According to LAK on r2SCAN geometries, an O atom (bonded to 2 Ga and 1 Zn; 3.46 Å from the defect) at interstitial H (charge +1; as a hydroxyl; nearest metals Zn at 2.4 Å, Ga at 2.6 Å, Ga at 2.6 Å, In at 3.1 Å and Zn at 3.2 Å) in a-InGaZnO4 (low density, 5.53 g/cc) (remark: such values missed their lab check; a learned potential made the glass) has a C_Q (e²qQ/h) of ¹⁷O of -4.93 MHz. At the LAK on r2SCAN geometries level, an O atom (bonded to 3 In and 1 Ga at 1.90 to 2.30 Å) in amorphous In-Ga-O with In:Ga = 3:1 (defect-free, quenched sample 2) (remark: such values missed their lab check; a learned potential made the glass; the sign means little, as η is near 1) shows a C_Q (e²qQ/h) of ¹⁷O of -1.95 MHz. At the LAK on r2SCAN geometries level, an O atom (bonded to 1 In, 1 Ga and 1 Zn; 3.11 Å from the defect) at an O vacancy holding two H (charge 0; as two H on metals; the missing O was bonded to 2 In, 1 Ga and 1 Zn; nearest metals Zn at 1.9 Å, In at 2.2 Å, Ga at 2.3 Å, In at 2.6 Å and Zn at 3.1 Å) in amorphous In-Ga-Zn oxide (In:Ga:Zn = 2:1:2) (remark: such values missed their lab check; a learned potential made the glass; includes a lasting rearrangement of the glass) shows a C_Q (e²qQ/h) of ¹⁷O of 4.21 MHz.